| Crystal | System | Theory | Remark | Energy change on moving the solute from a substitutional site in bulk Rh to the most stable segregation site [eV] |
|---|---|---|---|---|
| Zn at the Σ11 (113)[1-10] symmetric tilt grain boundary in fcc Rh | one solute atom per 0.84 nm² | RPBE | the same calculation in r2SCAN missed its lab check | -0.13 |